Computed values

[PET-OMat-S (machine-learned potential)] WS3 (tungsten trisulfide) (P6/mmm): E_f = -0.05 eV atom⁻¹